DFT results

Calculations on a vacuum-separated Hf0.5Zr0.5O2 (001) slab containing 6 cation planes and constructed from the non-centrosymmetric orthorhombic structure (space group Pca2_1) (P ∥ c, alt. Hf/Zr planes, Cl⁻ ads. on (+) face, H⁺ ads. on (−) face, 1 each per 26 Å²) with PBEsol on r2SCAN+rVV10 geometries (remark: not checked against measurements; rough, as the bare film leaves this phase) yield a HCl adsorption energy per pair of charges placed on the faces, relative to the clean slab (negative if exothermic) of -1.013 eV.

With r2SCAN+rVV10, we obtain for a neutral Y atom on Al's site in clean AlN(0001)-2×2 with Al adatoms (1.00 nm² cell) (remark: includes a rearrangement of the surface; its k-points omit Γ, so the gap may be too wide) a calculated gap of the thin slab with its surface states (with Y in the top atomic layer (a threefold site)) of 1.56 eV and a calculated gap of the thin slab with its surface states (with Y in the third atomic layer) of 1.34 eV.

Calculations on interstitial O near the interface of SiO2 on Si3N4 (1.5 Å into the amorphous Si3N4 from interface 2, bonded to 3 Si at charge +2, bonded to 2 Si at charge -2) with r²SCAN (remark: one site in one model; one charge is only metastable; the glass itself may hold the carrier; includes a wider rearrangement of the stack; the defect moves or rebonds away from this site; the same calculation in HSE06 missed its lab check) yield a +2/+1 trap level above the valence band edge of amorphous Si3N4 of -0.65 eV and a +1/0 trap level above the valence band edge of amorphous Si3N4 of -0.33 eV.

With RPBE//r2SCAN+rVV10, we obtain for the reaction H(surface) + 1/2 Cl2(g) → Cl(surface) + 1/2 H2(g) on mixed H/Cl-terminated Ge(110), made from the one-H-per-top-Ge-atom surface by replacing 0.7 H per nm² with Cl (1.36 nm² slab cell) (remark: r2SCAN+rVV10 missed its lab check on metals) a cumulative average reaction energy up to this coverage, starting from zero of -1.42 eV.

With r²SCAN, we obtain for Hf_{Al}-O_{i} in α-Al2O3 (minimum-energy configuration at every charge state) (remark: not checked against measurements) a lowest principal value of the elastic dipole tensor for q = -1, EF = E_VBM (positive = expansive) of 18.3 eV, a second-largest principal value of the elastic dipole tensor Pij at q = -1 with the Fermi level at the valence band edge (positive sign for expansion) of 32.4 eV and a largest eigenvalue of the defect force-dipole tensor at charge -1, with the Fermi level at the valence band edge (positive when the defect expands the lattice) of 38.0 eV.

With rev-vdW-DF2//r2SCAN+rVV10, we obtain for the reaction Mn(OiPr)* + Cl* + iPrOH(g) → Mn(OiPr)2* + HCl(g) at a top Mn atom (originally bonded to 5 Cl) on MnCl2(10-14) (1.58 nm² cell) (remark: not checked against measurements) a reaction energy for uptake of the ligand of 0.47 eV.

With r2SCAN+rVV10, we obtain for the ligand transfer O* + GeF4 → O-GeF3* + F*, which hands F to a top Zn atom (originally bonded to 3 O) on pristine wurtzite ZnO(10-10) (1.34 nm² slab cell) a ZPE contribution to the adsorption energy of the unreacted adsorbed state of 0.03 eV and a ZPVE correction to ΔE_rxn (product relative to separated reactants) of 0.01 eV.

With optB88-vdW//rev-vdW-DF2, we obtain for the reaction Ir(MeCp)(cod)* → Ir(cyclo[CCH2CH2CHCHCH2CH2CH])(MeCp)* + H* on Ir(111) precovered with 3.7 NH per nm² (1.61 nm² cell, cod: 1,5-cyclooctadiene) (remark: the same calculation in rev-vdW-DF2 missed its lab check on clean surfaces' barriers; the layer has a lower arrangement that the search missed; the search may have missed a lower arrangement of the layer; any barrier to entering the layer is left out) an energy of the activated complex relative to the reactant in the gas phase of -0.12 eV.

With r2SCAN-D4//ωB97X-D3(BJ), we obtain for the gas-phase protolysis WH2(CH3)4 + H2 → WH3(CH3)3 + CH4 (remark: the same calculation in ωB97M-V missed its lab check on transition metals' reaction enthalpies) a molar reaction enthalpy ΔrH at T = 298 K of -70.5 kJ/mol.

Calculations on the gas-phase proton-transfer reaction W(OH)Br4 + H2O → W(OH)2Br3 + HBr with ωB97X-D3(BJ) yield a bond length r(W–Br) (reactant 1, reacting bond) of 2.43 Å, a MBO of the reacting W–Br bond in reactant 1 of 1.10, a Hirshfeld charge of W in the first reactant of 0.50 e, a R_H–O (reacting bond in reactant 2) of 0.96 Å and a Mayer bond order (MBO) of the reactive H–O bond in the second reactant of 1.00.

With collision-limit rate theory on r2SCAN-D4//ωB97X-D3(BJ), we obtain for the gas-phase proton-transfer reaction ScCl3 + PH3 → Sc(PH2)Cl2 + HCl (remark: the same calculation in ωB97M-V missed its lab check on rates; no saddle was found, and the real rate may be far lower) an upper bound on log10(k∞/cm³ molecule⁻¹ s⁻¹) at 100 °C of -30.3, an upper bound on log10(k∞/cm³ molecule⁻¹ s⁻¹) at 200 °C of -25.6, an upper bound on log10(k∞/cm³ molecule⁻¹ s⁻¹) at 300 °C of -22.5 and an upper bound on log10(k∞/cm³ molecule⁻¹ s⁻¹) at 400 °C of -20.3.

With optB88-vdW on rev-vdW-DF2 geometries, we obtain for an ordered monolayer of the thiol C11H25NS (R-SH → RS* + ½ H2, R = 11-aminoundecyl) on pristine Co(0001) (3.81 molecules/nm², 1 per cell) (remark: not checked against measurements) an energy of reaction per attached molecule starting from the unfunctionalised substrate and the gas (negative if downhill) of -2.98 eV.

With optB88-vdW//rev-vdW-DF2, we obtain for the elementary step CH3OH* → CH3* + OH* on HfN(100) with mixed Hf/N termination (remark: not checked against measurements) a reaction energy for separately adsorbed reactants and products of -2.21 eV.

With PBEsol, we obtain for zb ZnO with 8.33% anion substitution by Se (Zn48O44Se4 supercell, zero stress) (remark: not checked against measurements) a lattice parameter a of 4.629 Å.

Calculations on an O atom (bonded to Mo) of intact adsorbed MoO2Cl2 on hydroxylated m-HfO2(-111) surface with terminal OH, bridging OH and H2O coverages of 2.3, 2.3 and 2.3 nm⁻² (adsorbed at an areal density of 0.76/nm²) with PBEsol ΔSCF on r2SCAN+rVV10 geometries (remark: not checked against measurements; a bond of the surface opens) yield an O 1s BE shift (reference: O attached to Mo in MoO2Cl2 vapor) of -2.49 eV.

With DD-PBE0 on HSE06 geometries, we obtain for the S_{N} defect in AlN (charge 0, spin 1/2, about Cs symmetry, nucleus: Al with 4 N at 1.86 to 1.90 Å, 4.99 Å from the atom with the most spin, mean of 2 alike) (remark: the isotropic part lacks core polarization) an isotropic hyperfine parameter a for ²⁷Al of 39.2 MHz and an axial part b of the aluminum-27 hyperfine interaction (A∥ = A_iso + 2b) of 1.49 MHz.

Calculations on an O atom (bonded to 3 Si at 1.73 to 1.84 Å; 4.6 Å from the defect's centre; 0.7 Å into the amorphous Si4O5N2 from the interface) at an O vacancy (charge +1; spin moment 1 μB; 4.7 Å into the amorphous Si4O5N2 from the interface) in a stack of (001)Si/Si4O5N2 structure with HSE06 (remark: one small model of the interface; atoms move off their sites; a bond of the stack has broken) yield an IAO atomic charge of oxygen in the electronic ground state of -0.83 e.

With DD-r2SCAN, we obtain for Cl_{Te}-Va_{Cd} in CdTe (minimum-energy configuration at every charge state) (remark: not checked against measurements) a (+/-) CTL above the VBM of 0.33 eV, a pressure coefficient of the (+1/-1) charge transition level with respect to the valence band edge of -73 meV/GPa and a d[EC − ε(+1/-1)]/dP of 157 meV/GPa.

Calculations on the gas-phase protolysis Pt(MeCp)(CH3)2(NH2) + NH3 → Pt(MeCp)(CH3)(NH2)2 + CH4 with ωB97X-D3(BJ) yield a bond length r(Pt–C) (reactant 1, reacting bond) of 2.05 Å, a MBO of the reacting Pt–C bond in reactant 1 of 0.94, a Hirshfeld charge of Pt in the first reactant of 0.52 e, a R_H–N (reacting bond in reactant 2) of 1.01 Å and a Mayer bond order (MBO) of the reactive H–N bond in the second reactant of 1.00.

Calculations on a Cl atom (bonded to Mo, and to 2 Cu of the surface) of intact adsorbed MoO2Cl2 on pristine Cu(100) (adsorbed at an areal density of 0.99/nm²) with r2SCAN+rVV10 (remark: at best metastable, as a reacted form is lower) yield a chlorine–molybdenum bond length of 2.64 Å, a distance from Cl to the nearest surface Cu atom of 2.33 Å, a largest Cl(adsorbate)–Cu(surface) bond distance of 2.48 Å and a vertical distance above the highest heavy atom of the adsorbate-free surface of 2.1 Å.

With r2SCAN ΔSCF on HSE06+D3(BJ) geometries, we obtain for an added S atom (bonded to 3 Al at 2.23 to 2.38 Å; 1.0 Å into the amorphous Al2O3 from the interface) at S on O's site (charge 0; 1.0 Å into the amorphous Al2O3 from the interface) in a stack of amorphous Al2O3 on monolayer MoS2 (remark: atoms' shifts narrowly missed their lab check; one small model of the interface; includes this model's interface dipole) a sulfur 2p binding-energy shift relative to the mean line inside defect-free monolayer MoS2 of -1.79 eV.

Calculations on the intermediate in the aqueous cleavage of the Si-C bond of SiF3-CH3 (a cluster model of a low-k organosilicate) by H3PO4 (3 further explicit waters, etchant at 1 mol/L, associative path; at this point: adduct) with B3LYP-D4/C-PCM yield a Si–O distance to the incoming group of 1.883 Å and a ∠(new ligand–central atom–leaving group) of 90 deg.

With PBEsol on rescaled r2SCAN geometries, we obtain for (0001) cleavage through a layer of substitutional In on Ru sites in hexagonal Ru in P63/mmc (In areal density 3.95 nm⁻², i.e. 1 per 4 in-plane primitive cells, uncharged cell, interlayer spacing 2.13 Å at the cut) (remark: not checked against measurements; may be of another magnetic state) a change in rigid work of separation per In atom relative to the pure crystal of -1.84 eV, a σ_max of the rigid traction–separation curve (estimated at the r²SCAN peak position) of 35.0 GPa and a relative change in cohesive strength vs. the pure crystal (estimated at the r2SCAN peak-stress separation) of -16.8 %.

Calculations on O_C at the (111) intrinsic stacking fault in cubic C in Fd-3m (net charge 0 e) with HSE06 on r2SCAN geometries (VASP) (remark: not checked against measurements) yield a segregation energy at the site closest to the fault plane (negative = bound) of -1.142 eV.

With r²SCAN, we obtain for cubic CuI in F-43m (under [111] uniaxial tensile stress) a transverse strain ε⊥ orthogonal to [1-10] and the load under an applied tensile strain of 13.8% of -2.7 %, a transverse strain ε⊥ orthogonal to [1-10] and the load under an applied tensile strain of 14.4% of -2.6 % and a transverse strain ε⊥ orthogonal to [1-10] and the load under an applied tensile strain of 15% of 0.9 %.

Calculations on COH* → OH* + C* on the Si-terminated (021) facet of ZrSi2 in the c < a < b axis setting with RPBE//rev-vdW-DF2 (remark: not checked against measurements) yield a reaction energy for separately adsorbed reactants and products of -1.83 eV.

With rev-vdW-DF2 with HSE06 band edges, we obtain for the Ti_{i} defect in triclinic Ge4Se3S in P-1 (ordered compound, μi set to the pure elements) (remark: a lower state may be missing; not checked against measurements) a formation energy for EF in the middle of the band gap of 0.50 eV and a thermodynamically stable charge state at EF = E_VBM + Eg/2 of 2 e.

Calculations on Ba,Ta-codoped polar orthorhombic ZrO2 (Pca2₁) with 6.25% Ba and 12.5% Ta on the cation sites (fully relaxed (zero stress), one Zr26Ta4Ba2O64 SQS realization, single ferroelectric domain, Voigt axes 1 ∥ long lattice vector and 3 ∥ P counted from fluorite) with LDA (remark: not checked against measurements) yield a piezoelectric stress constant e33 of -1.62 C m⁻², a piezoelectric stress constant e31 of -1.58 C m⁻², a piezoelectric stress constant e32 of -2.07 C m⁻², a piezoelectric stress constant e15 of -0.21 C m⁻² and a piezoelectric stress constant e24 of 0.66 C m⁻².

Calculations on interstitial Zn in zinc-blende GaP in F-43m (in the lowest form on its migration path) with r²SCAN (remark: not checked against measurements) yield a relaxation volume in charge state +2 with the Fermi level at the valence band maximum of 17.0 Å³ and a relaxation volume of the defect with charge +2, electron chemical potential at the CBM of 10.9 Å³.

Calculations on an ordered monolayer of the phosphonic acid C4H11O3P (R-PO(OH)2 → RPO3H* + ½ H2, R = butyl) on pristine Al(111) (4.84 molecules/nm², 1 per cell) with r2SCAN+rVV10 on rev-vdW-DF2 geometries (remark: not checked against measurements) yield a work function of the bare surface of 4.21 eV.

Calculations on an O atom (bonded to 1 Ga and 3 Zn; 2.51 Å from the defect) at an O vacancy (charge 0; the missing O was bonded to 1 Ga and 3 Zn; nearest metals Zn at 1.4 Å, Ga at 1.7 Å, Zn at 1.9 Å, Zn at 2.4 Å and Zn at 3.4 Å) in amorphous GaZnO_x (Ga/Zn = 1/2) with HSE06 on r2SCAN geometries (remark: such values missed their lab check; a learned potential made the glass; the sign means little, as η is near 1) yield a C_Q (e²qQ/h) of ¹⁷O of -2.19 MHz.

Calculations on H at an interstitial site in amorphous Ga-Sn-Zn oxide (Ga:Sn:Zn = 1:2:4 at. ratio) (q = -1, hydroxyl, d(O–Zn) = 1.96, 2.32 Å, d(O–Sn) = 2.20 Å, d(H···O) = 2.19 Å to the next O) with r²SCAN (remark: a learned potential made the glass; this method's wavenumbers just missed their lab check) yield a calculated harmonic O-H stretch frequency of 3523 cm⁻¹, a d(O–H) of 0.978 Å and a Bader net charge on hydrogen of 0.60 e.